compound	symmetry	case	functional	remark	result	experiment
In₃AgNiRh	Amm2	-1% (001) biaxial strain	PBEsol	-	mean density of states in a window of roughly ±0.2 eV centred on EF 0.420 states/eV per atom; average in-plane stress (tensile positive) -2.071 GPa	-
CuNi₂Co₇	P3m1	-2.4% axial strain in the [0001] direction	PBEsol	-	mean density of states in a window of roughly ±0.2 eV centred on EF 0.858 states/eV per atom; degree of spin polarisation around EF -62.11 %; highest spin moment of any atom 1.588 μB; strain energy 7.235 meV/atom; uniaxial tensile stress (negative in compression) -9.325 GPa	-
rhombohedral lanthanum cobaltite	-	-	LDA	-	mean density of states in a window of roughly ±0.2 eV centred on EF 0.611 states/eV per atom	-
Sc₄La₂As₂S	Cm	-	HSE12s	-	mean density of states in a window of roughly ±0.2 eV centred on EF 0.670 states/eV per atom	-
La3Cu2Ge4	C2/m	+2.4% uniaxial strain along [100], other dimensions held	PBEsol	-	mean density of states in a window of roughly ±0.2 eV centred on EF 0.443 states/eV per atom; strain energy 4.964 meV/atom; uniaxial tensile stress (negative in compression) 3.338 GPa	-
Pd₃Mg	Pmmn	-	WC	-	mean density of states in a window of roughly ±0.2 eV centred on EF 0.781 states/eV per atom	-
PdFeN₂	I4̄2d	-	r2SCAN	-	mean density of states in a window of roughly ±0.2 eV centred on EF 0.733 states/eV per atom	-
SnIn₄Ag₃	P4mm	at the lattice parameters of Ni₃In₄Sn	WC	doubtful	mean density of states in a window of roughly ±0.2 eV centred on EF 0.326 states/eV per atom	-
ScRuCuSn	F-43m	-	LAK	-	mean density of states in a window of roughly ±0.2 eV centred on EF 0.664 states/eV per atom; ⟨vF⟩ 4.439 10⁵ m/s	-
CoMn₂S₂O₄	Cm	-	LDA	-	mean density of states in a window of roughly ±0.2 eV centred on EF 0.418 states/eV per atom; highest spin moment of any atom 2.651 μB	-
NiCe	Cmcm	+1% axial strain along [010] at fixed cross-section	r2SCAN	-	mean density of states in a window of roughly ±0.2 eV centred on EF 2.058 states/eV per atom; ⟨vF⟩ 1.595 10⁵ m/s	-
Sc3Ni2Cd	P4/mmm	-	HSE06	-	mean density of states in a window of roughly ±0.2 eV centred on EF 0.517 states/eV per atom; shear modulus (VRH average) 50.33 GPa; aggregate Young's modulus Y (VRH) 126.9 GPa; C13 51.29 GPa; C33 134.5 GPa; C44 54.11 GPa	-
Al₄Ru₅Nb	P4/mmm	-	r2SCAN	-	mean density of states in a window of roughly ±0.2 eV centred on EF 0.581 states/eV per atom	-
AlCoFe₂Sc₂	C2/m	-	PBEsol	-	mean density of states in a window of roughly ±0.2 eV centred on EF 0.784 states/eV per atom; degree of spin polarisation around EF -10.39 %; highest spin moment of any atom 1.618 μB	-
YGe₂	P6/mmm	-	HSE06	-	mean density of states in a window of roughly ±0.2 eV centred on EF 0.393 states/eV per atom; ⟨vF⟩ 8.487 10⁵ m/s	-
Ni2PtSi	Pmma	-	WC	doubtful: the cell's symmetry or starting geometry may have kept it from a lower structure	mean density of states in a window of roughly ±0.2 eV centred on EF 0.624 states/eV per atom	-
Pt₇Mn₃	C2/m	-	N12	-	mean density of states in a window of roughly ±0.2 eV centred on EF 0.877 states/eV per atom; degree of spin polarisation around EF 25.24 %; highest spin moment of any atom 3.693 μB	-
Pt₄VGe₃	I4/mmm	-	LDA	-	mean density of states in a window of roughly ±0.2 eV centred on EF 0.763 states/eV per atom; degree of spin polarisation around EF 33.29 %; highest spin moment of any atom 0.804 μB; MAE per atom (> 0 for easy axis) -0.065 meV/atom; E_MCA/V (easy axis positive) -0.698 MJ/m³; orbital moment m_orb of the most strongly magnetic element 0.139 μB	-
InAu₃Mg₄	R3̄m	-	r²SCAN+rVV10	-	mean density of states in a window of roughly ±0.2 eV centred on EF 0.259 states/eV per atom	-
Ni₄Mo	I4/m	-	HISS+SOC	-	mean density of states in a window of roughly ±0.2 eV centred on EF 0.542 states/eV per atom	-
P4Se3	R-3m	-	rev-vdW-DF2	doubtful: it relaxed to a cell whose proportions differ from the given one's by over 8%	mean density of states in a window of roughly ±0.2 eV centred on EF 0.086 states/eV per atom	-
W₄MoTa	C2/m	-	PBEsol	-	mean density of states in a window of roughly ±0.2 eV centred on EF 0.414 states/eV per atom	-
Ga₃Rh₂Ru	P4/mmm	-	r2SCAN	-	mean density of states in a window of roughly ±0.2 eV centred on EF 0.273 states/eV per atom	-
PbAgSm	P6₃mc	-	r2SCAN	doubtful	mean density of states in a window of roughly ±0.2 eV centred on EF 2.092 states/eV per atom	-
CuAgRh₆	C2/m	-	r2SCAN	-	mean density of states in a window of roughly ±0.2 eV centred on EF 1.160 states/eV per atom	-
tetra-auricupride (CuAu)	-	+1.6% axial strain in the [110] direction	vdW-DF3-opt2	-	mean density of states in a window of roughly ±0.2 eV centred on EF 0.300 states/eV per atom; strain energy 0.207 meV/atom; uniaxial tensile stress (negative in compression) -0.178 GPa	-
AuBaP	I4̄m2	-	PBEsol	-	mean density of states in a window of roughly ±0.2 eV centred on EF 0.163 states/eV per atom; shear modulus (VRH average) 31.20 GPa; aggregate Young's modulus Y (VRH) 81.03 GPa; C11 107.6 GPa; C12 45.63 GPa; C13 40.91 GPa	-
Heusler MnCo2Si	Fm-3m	+2.4% biaxial strain in the (001) plane	LDA	-	mean density of states in a window of roughly ±0.2 eV centred on EF 0.415 states/eV per atom; ⟨vF⟩ 4.005 10⁵ m/s; degree of spin polarisation around EF 45.42 %; highest spin moment of any atom 2.873 μB; strain energy 12.87 meV/atom; average in-plane stress (tensile positive) 7.963 GPa	unstrained MnCo2Si (Heusler, Fm-3m): ordered moment 3.57 μB (for Mn)
Ag (silver)	R3̄m	-	rev-vdW-DF2	-	mean density of states in a window of roughly ±0.2 eV centred on EF 0.275 states/eV per atom; ⟨vF⟩ 13.56 10⁵ m/s	-
TaNb4N5	R-3m	at 1.5 GPa	PBEsol	-	mean density of states in a window of roughly ±0.2 eV centred on EF 0.456 states/eV per atom	-
V3Mn4Ga	R-3m	on the lattice of V3Mn4Si	PBEsol	-	mean density of states in a window of roughly ±0.2 eV centred on EF 0.598 states/eV per atom; degree of spin polarisation around EF -55.58 %; highest spin moment of any atom 0.895 μB	-
NiV₈	I4/mmm	-	HSE06	-	mean density of states in a window of roughly ±0.2 eV centred on EF 0.665 states/eV per atom	-